Calculated properties

r2SCAN+rVV10 run on orthorhombic antipolar Hf0.5Zr0.5O2 (space group No. 61, Pbca) containing zinc on 3.12% of its cation sites and charge-balancing oxygen vacancies on 1.56% of its O sites, clamped to the polar phase's (001) plane at -2% biaxial strain, in its own lowest orientation, one quasi-random Zr16Hf15ZnO63 cell finished: effective coordination number (ECN) of Zn = 5.8, mean bond length at Zn sites = 2.141 angstrom, effective coordination number (ECN) of Hf = 6.7, mean bond length at Hf sites = 2.126 angstrom, effective coordination number (ECN) of Zr = 6.8, mean bond length at Zr sites = 2.147 angstrom
r2SCAN+rVV10 run on sphalerite-type ZnO with Li and Ga occupying 16.7% and 16.7% of the cation sublattice, respectively, stress-free, one quasi-random Zn32Li8Ga8O48 cell finished: effective coordination number (ECN) of Zn = 3.9, mean bond length at Zn sites = 1.959 angstrom, effective coordination number (ECN) of Ga = 4.0, mean bond length at Ga sites = 1.858 angstrom, effective coordination number (ECN) of Li = 3.8, mean bond length at Li sites = 1.941 angstrom
r2SCAN+rVV10 run on sphalerite-type ZnO with Na and Sc occupying 25% and 25% of the cation sublattice, respectively, stress-free, one quasi-random Zn24Na12Sc12O48 cell finished: effective coordination number (ECN) of Zn = 3.8, mean bond length at Zn sites = 1.968 angstrom, effective coordination number (ECN) of Sc = 3.9, mean bond length at Sc sites = 1.985 angstrom, effective coordination number (ECN) of Na = 3.9, mean bond length at Na sites = 2.223 angstrom
r2SCAN+rVV10 run on Zn/Ta-substituted BaTiO3 in the perovskite structure (1 Ti-site Zn and 2 Ti-site Ta per 8 f.u.), lowest arrangement found, stress-free, space group Cm (remark: not checked against measurements) finished: ECN of Zn = 6, largest zinc shift from the ideal position = 0.04 angstrom, average distance from Ta to its bonded neighbors = 1.989 angstrom, shortest nearest-neighbour bond length at Ta sites = 1.932 angstrom, ECN of Ta = 5.9, largest tantalum shift from the ideal position = 0.06 angstrom
r2SCAN+rVV10 run on sphalerite-structure ZnS:Cd (25 at.% of cations), stress-free, one quasi-random Zn36Cd12S48 cell finished: effective coordination number (ECN) of Zn = 4.0, mean bond length at Zn sites = 2.335 angstrom, effective coordination number (ECN) of Cd = 4.0, mean bond length at Cd sites = 2.508 angstrom, effective coordination number (ECN) of S = 3.9, mean bond length at S sites = 2.366 angstrom
r2SCAN+rVV10 run on w-ZnO with 4.17% Al and 2.08% compensating vacancies on the cation sublattice, stress-free, one quasi-random Zn45Al2O48 cell finished: effective coordination number (ECN) of Zn = 4.0, mean bond length at Zn sites = 1.965 angstrom, effective coordination number (ECN) of Al = 4.0, mean bond length at Al sites = 1.778 angstrom, effective coordination number (ECN) of O = 3.9, mean bond length at O sites = 1.952 angstrom
r2SCAN+rVV10 run on rocksalt-structured MgO/ZnO superlattice with (001) interfaces, 2 and 2 cation planes in turn, stress-free, space group P4/nmm (remark: not checked against measurements) finished: ECN of Zn = 6, largest zinc shift from the ideal position = 0.00 angstrom, largest oxygen shift from the ideal position = 0.02 angstrom
r2SCAN+rVV10 run on rutile TiO2 with 4 Zn for Ti and 8 Sb for Ti in 12 formula units, lowest arrangement found, stress-free, space group P42/mnm (remark: not checked against measurements) finished: ECN of Zn = 6, largest zinc shift from the ideal position = 0.00 angstrom, largest oxygen shift from the ideal position = 0.06 angstrom
r2SCAN+rVV10 run on polar orthorhombic Hf0.5Zr0.5O2 (space group Pca2_1) with 3.12% of the cations replaced by Zn and 3.12% by W, stress-free, one quasi-random Hf15Zr15ZnWO64 cell finished: effective coordination number (ECN) of Zn = 5.4, mean bond length at Zn sites = 2.126 angstrom, effective coordination number (ECN) of Hf = 6.7, mean bond length at Hf sites = 2.129 angstrom, effective coordination number (ECN) of Zr = 6.7, mean bond length at Zr sites = 2.141 angstrom
r2SCAN+rVV10 run on Cd-doped layered hexagonal ZnS (33.3% of cation sites, layers held flat), stress-free, one quasi-random Zn32Cd16S48 cell finished: effective coordination number (ECN) of Zn = 3.4, mean bond length at Zn sites = 2.323 angstrom, effective coordination number (ECN) of Cd = 4.2, mean bond length at Cd sites = 2.556 angstrom, effective coordination number (ECN) of S = 3.5, mean bond length at S sites = 2.382 angstrom